Simulation summary

tetragonal MgHgCd2Te4 (No. 121) by r²SCAN+rVV10 -> bulk modulus 42 GPa
calcite-type lutetium borate, temperature: 100 by r²SCAN -> lattice thermal conductivity in its best direction at 100 K by the Boltzmann equation in r2SCAN 38.86 W/(m K), mean lattice thermal conductivity with one isotope of each element at 100 K by the Boltzmann equation in r2SCAN 35.97 W/(m K), share of the heat-carrying phonons' scattering that is by four-phonon collisions at 100 K by the Boltzmann equation in r2SCAN 1.2 %, free path beyond which half of the heat is carried at 100 K by the Boltzmann equation in r2SCAN 308.5 nm, lattice thermal conductivity along a at 100 K by the Boltzmann equation in r2SCAN 34.46 W/(m K), lattice thermal conductivity along b at 100 K by the Boltzmann equation in r2SCAN 34.46 W/(m K)
hexagonal Ca2Pt6As3 (No. 189) by r²SCAN -> volume 19 Å³ per atom
Ti2Sn (P63/mmc) by r²SCAN+rVV10 -> shear modulus 68 GPa, Young's modulus 172 GPa